Calculated properties

DFT (PBEsol) run on BaNiO3 (P6_3mc), under uniaxial strain of +1.6% in the [1-100] direction finished: calculated smallest valence-to-conduction band gap at the same k-point = 1.182 eV
AM05 run on ScAuO2 (R-3m) finished: calculated smallest valence-to-conduction band gap at the same k-point = 2.034 eV
DD-r²SCANH run on ordered AuTlI1.5Br2.5 (P1) finished: calculated smallest valence-to-conduction band gap at the same k-point = 1.585 eV
hybrid DFT (HSE06) run on Au2ZnGeS4 (I-42m), lattice parameters set to Ag2ZnGeS4 values finished: calculated smallest valence-to-conduction band gap at the same k-point = 0.693 eV